DFT results

According to LAK on r2SCAN geometries, an O atom (bonded to 2 In and 1 Ga; 2.80 Å from the defect) at interstitial H (charge -1; as H on metal; nearest metals In at 1.8 Å, In at 1.9 Å, Ga at 3.1 Å, In at 3.2 Å and In at 3.4 Å) in amorphous InGaO_x (In/Ga = 3/1) (remark: such values missed their lab check; a learned potential made the glass; usually not the lowest form at this charge; includes a lasting rearrangement of the glass; the sign means little, as η is near 1) has a quadrupole coupling C_Q of ¹⁷O of -4.18 MHz.

According to LAK on r2SCAN geometries, an O atom (bonded to 2 Ga and 2 Zn at 1.85 to 2.11 Å) in amorphous GaZnO_x (Ga/Zn = 1/1) (defect-free, quenched sample 2) (remark: such values missed their lab check; a learned potential made the glass) has a quadrupole coupling C_Q of ¹⁷O of 1.75 MHz.